First-principles data

compound, case, functional, remark, result
amorphous indium zinc oxide with an atomic In:Zn ratio of 5:1, "In atom (bonded to 6 O; 2.63 Å from the defect) at interstitial H (charge +1; as a hydroxyl; nearest metals In at 2.5 Å, In at 2.6 Å, In at 2.7 Å, In at 2.8 Å and In at 3.2 Å)", LAK on r²SCAN geometries, "such values missed their lab check, which had only other elements; a learned potential made the glass; the sign means little, as η is near 1", quadrupole coupling C_Q of ¹¹⁵In -164 MHz
amorphous indium zinc oxide with an atomic In:Zn ratio of 2:1, "In atom (bonded to 6 O at 2.05 to 2.28 Å), no defects, quench #6", HSE06 on r²SCAN geometries, "such values missed their lab check, which had only other elements; a learned potential made the glass", quadrupole coupling C_Q of ¹¹⁵In -257 MHz
amorphous In2O3, "In atom (neighbours O at 2.02, 2.05, 2.06 and 2.10 Å; nearest metal In at 3.20 Å; 2.22 Å from the defect) at an O vacancy (charge +2; the missing O was bonded to 3 In; nearest metals In at 2.2 Å, In at 2.4 Å, In at 2.6 Å, In at 3.0 Å and In at 3.4 Å)", r²SCAN, "such values missed their lab check, which had only other elements; a learned potential made the glass", quadrupole coupling C_Q of ¹¹⁵In -206 MHz; field-gradient asymmetry η 0.78
amorphous 3:1:1 indium-gallium-zinc oxide, "In atom (with a share of the trapped electrons; neighbours O at 2.14, 2.14 and 2.17 Å; nearest metal Ga at 2.65 Å; 1.52 Å from the defect) at an O vacancy (charge 0; the missing O was bonded to 1 In and 2 Ga; nearest metals In at 1.5 Å, Ga at 1.6 Å, Ga at 2.4 Å, Zn at 2.7 Å and In at 3.4 Å)", HSE06 on r²SCAN geometries, "such values missed their lab check, which had only other elements; a learned potential made the glass", quadrupole coupling C_Q of ¹¹⁵In -390 MHz; field-gradient asymmetry η 0.71